DFT results

Q: What does GW (G₀W₀@PBE) give for cubic PbTiO3 (space group Pm-3m)?
A: The calculated band gap is 2.82 eV.